DFT results

Crystal	Symmetry	Case	Theory	Surface energy γ [J m-2]
Cu8In7SbSe8S8(2 2 -1) surface	C2	-	r2SCAN	0.4
CdNi4O8(01-15) surface	R-3m	-	r2SCAN	1.0
Ti6N(0001) surface	R-3	-	r2SCAN	2.4
PdSi	P213	(110) surface	r2SCAN	0.5
Hg2SiS4(0 0 1) surface	I-42m	-	r2SCAN+rVV10	0.3
Lu3BC3	Cmcm	(010) surface	r2SCAN	1.3
In4BiTe2(1 1 1) surface	I41/amd	-	r2SCAN+rVV10	0.4
CaPd2Al3	P6/mmm	(11-20) surface	r2SCAN	1.3
Hg8Zn3MnTe12	P1	(11-1) surface	r2SCAN+rVV10	0.4
V(SH)S	Pm	(100) surface	r2SCAN	0.1
Mg3ZnO4(3 1 0) surface	Pm-3m	-	r2SCAN	1.5
NaCu3O2	Ibam	(010) surface	r2SCAN	0.4